DFT results

SiO₂(101) (α-cristobalite, 4.9 single silanols/nm²), band of the O-H stretch of weakly hydrogen-bonded OH bonded to Si (the higher in wavenumber of 2 such; 3 modes per cell) at the reacting site before the step O-H* + HfCl4 → O-HfCl3* + HCl, 1.6 nm² cell | rev-vdW-DF2 (remark: such values missed their lab check in r2SCAN+rVV10) | ω_harm (intensity-weighted mean): 3622 cm^-1